DFT results

Calculations on La on Zr's site next to Ta on Hf's site in HfZrO4 (Pc) (polar orthorhombic phase, Hf and Zr in alternate (001) planes, charge -1, spin 1/2, about C1 symmetry, nucleus: Ta with 7 O at 1.93 to 2.30 Å, part of the defect and with the most spin) with PBEsol on HSE06 geometries (remark: transition-metal guests' couplings missed their lab check; the orbital term is left out, and may be large; the isotropic part lacks core polarization) yield a ¹⁸¹Ta anisotropic hyperfine parameter b (A∥ = a + 2b) of -61.0 MHz.

With HSE06, we obtain for the aluminum–tantalum complex (Al_Zr–Ta_Zr) in monoclinic ZrO2 (charge -1, spin 1/2, about C1 symmetry, nucleus: Ta with 7 O at 2.02 to 2.23 Å, part of the defect and with the most spin) (remark: transition-metal guests' couplings missed their lab check; the orbital term is left out, and may be large; the isotropic part lacks core polarization; in a test radical the isotropic part was over 25% off the all-electron value) a ¹⁸¹Ta anisotropic hyperfine parameter b (A∥ = a + 2b) of 71.6 MHz.

With PBEsol on HSE06 geometries, we obtain for the tantalum–zirconium complex (Ta_Hf–Zr_Hf) in ferroelectric orthorhombic HfO2 (charge -1, spin 1, about C1 symmetry, nucleus: Ta with 7 O at 2.12 to 2.30 Å, part of the defect and with the most spin) (remark: transition-metal guests' couplings missed their lab check; the electron may be partly the host's own; the orbital term is left out, and may be large; the isotropic part lacks core polarization) a ¹⁸¹Ta anisotropic hyperfine parameter b (A∥ = a + 2b) of 14.0 MHz.